1. gaseous TaCl4(OPh)⁻, doublet, anion of: tetrachloro(phenoxo)tantalum: ωB97X-D3(BJ) largest Cl-Ta-O angle 122 degrees
2. gaseous TaCl4(OH)⁺, doublet, cation of: tetrachloro(hydroxo)tantalum: ωB97X-D3(BJ) largest Cl-Ta-O angle 154 degrees